Computed values

Formula	Space group	Theory	Vibrational free energy at 50 K [meV/atom]	Vibrational free energy at 100 K [meV/atom]	Vibrational free energy at 200 K [meV/atom]	Vibrational free energy at 298 K [meV/atom]	Vibrational free energy at 600 K [meV/atom]	Vibrational free energy at 1000 K [meV/atom]
monoclinic potassium tetrafluoroargentate(II)	-	r2SCAN	35	32	14	-14	-142	-371
rhombohedral MnGa	R-3m	r2SCAN	30	27	8	-22	-156	-393
Li4Ca2MgSi2N6	C2/m	r2SCAN	82	82	77	66	-1	-142
monoclinic PtSnSe4	P2/m	r2SCAN+rVV10	28	24	3	-28	-168	-413
monoclinic Ba2SrGa2As4	C2/m	r2SCAN+rVV10	22	17	-9	-45	-201	-469
L12 TaCo3	Pm-3m	r2SCAN	36	33	18	-7	-127	-345
B11 ZrAg	-	r2SCAN	24	19	-3	-38	-187	-444
C-type scandia	-	r2SCAN	70	70	64	52	-22	-175
monoclinic Cd5ZnO6	C2/m	r2SCAN	43	40	25	1	-115	-326
hexagonal Hf3GaC2	P63/mmc	r2SCAN	54	51	37	14	-94	-294
orthorhombic Sc4As3S	Cmmm	r2SCAN	36	34	19	-5	-124	-340
AgHg2BS4	Pmn21	r2SCAN	40	33	11	-22	-161	-403
monoclinic Ba2Y(BO3)2Cl	P21/m	r2SCAN	78	75	63	43	-53	-233
cubic K2PbNi(NO2)6 (potassium lead hexanitronickelate(II))	Fm-3	r2SCAN+U	84	81	67	44	-57	-244
orthorhombic Na2UO2(BO3)	Cmcm	r2SCAN+U	72	69	57	37	-60	-243
tetragonal AlNbO4 (aluminum niobate)	I41md	r2SCAN	77	76	70	58	-15	-165